[r2SCAN meta-GGA] Sc-Pd-Ga compound Sc5PdGa4 (P4/mmm, #123), (110) facet, 9.4 Å thick layer: mean nearest-neighbour (NN) spacing = 2.833 Å, film thickness (nucleus to nucleus) = 7.329 Å, minimum atomic pair distance r_min = 2.634 Å
[HSE06 hybrid DFT] CdGa4Sb4S (R3m, #160), (11-20) facet, 8.6 Å thick layer: mean nearest-neighbour (NN) spacing = 2.559 Å, film thickness (nucleus to nucleus) = 7.172 Å, minimum atomic pair distance r_min = 2.236 Å
[r2SCAN meta-GGA] Hf-Pt-Pd-Cu compound HfPtPdCu (I-4m2, #119), (100) facet, 7.9 Å thick layer: mean nearest-neighbour (NN) spacing = 2.725 Å, film thickness (nucleus to nucleus) = 6.034 Å, minimum atomic pair distance r_min = 2.679 Å
[DFT (PBEsol)] scheelite-type DyVO4, (001) facet, 8.3 Å thick layer: mean nearest-neighbour (NN) spacing = 1.809 Å, film thickness (nucleus to nucleus) = 7.335 Å, minimum atomic pair distance r_min = 1.687 Å
[r2SCAN meta-GGA] Pd4Cu3Sn2 (C2/m), (001) surface, 15.9 Å film: mean nearest-neighbour (NN) spacing = 2.628 Å, film thickness (nucleus to nucleus) = 14.70 Å, minimum atomic pair distance r_min = 2.531 Å
[r2SCAN meta-GGA] CaNiSi2 (P63/mmc), (11-20) surface, 9.6 Å film: mean nearest-neighbour (NN) spacing = 2.468 Å, film thickness (nucleus to nucleus) = 7.927 Å, minimum atomic pair distance r_min = 2.247 Å
[r2SCAN meta-GGA] Ni-Ag-Zn compound NiAgZn4 (C2/m, #12), (100) facet, 12.9 Å thick layer: mean nearest-neighbour (NN) spacing = 2.500 Å, film thickness (nucleus to nucleus) = 11.16 Å, minimum atomic pair distance r_min = 2.423 Å
[DFT (PBEsol)] Fe-Pd-Ag compound Fe2Pd6Ag, film with its surfaces parallel to the (001) planes, approximately 8 Å thick, indexed in the ordered unit cell, with Mn on the outermost Fe sites: mean nearest-neighbour (NN) spacing = 2.590 Å, vertical height h between the lowest and highest atoms = 6.560 Å, first-neighbor distance from a substitutional site to the film's host atoms = 2.539 Å
[r2SCAN meta-GGA] InGa4As2Sb3 (R3m, #160), (11-20) facet, 6.4 Å thick layer: mean nearest-neighbour (NN) spacing = 2.560 Å, film thickness (nucleus to nucleus) = 4.901 Å, minimum atomic pair distance r_min = 2.416 Å
[r2SCAN meta-GGA] Ni-Cu-Al compound NiCuAl (Cmcm, #63), (010) facet, 11.7 Å thick layer: mean nearest-neighbour (NN) spacing = 2.459 Å, film thickness (nucleus to nucleus) = 9.974 Å, minimum atomic pair distance r_min = 2.446 Å
[r2SCAN meta-GGA] IrCoPtAl (P4mm), (110) surface, 3.9 Å film: mean nearest-neighbour (NN) spacing = 2.498 Å, film thickness (nucleus to nucleus) = 2.294 Å, minimum atomic pair distance r_min = 2.481 Å
[rVV10] NpI3 (Cmcm), sheet, 1 layer: mean nearest-neighbour (NN) spacing = 3.218 Å, vertical height h between the lowest and highest atoms = 5.007 Å, unit-cell edge length a = 4.310 Å, unit-cell edge length b = 10.02 Å
[r2SCAN meta-GGA] Ti5Au2Al (I4/mmm), (100) surface, 6.0 Å film: mean nearest-neighbour (NN) spacing = 2.763 Å, film thickness (nucleus to nucleus) = 4.006 Å, minimum atomic pair distance r_min = 2.684 Å
[r2SCAN meta-GGA] D022 NbAl3, (100) facet, 5.7 Å thick layer: mean nearest-neighbour (NN) spacing = 2.698 Å, film thickness (nucleus to nucleus) = 3.851 Å, minimum atomic pair distance r_min = 2.674 Å
[DFT (PBEsol)] Nb-Pd compound NbPd2, film with its surfaces parallel to the (010) planes, approx. thickness 10 Å, Pt instead of the outermost Pd: mean nearest-neighbour (NN) spacing = 2.717 Å, vertical height h between the lowest and highest atoms = 7.857 Å, first-neighbor distance from a substitutional site to the film's host atoms = 2.701 Å
[r2SCAN meta-GGA] Ta-W-Mo compound Ta3W4Mo2 (P-3m1, #164), (10-10) facet, 7.8 Å thick layer: mean nearest-neighbour (NN) spacing = 2.617 Å, film thickness (nucleus to nucleus) = 6.465 Å, minimum atomic pair distance r_min = 2.498 Å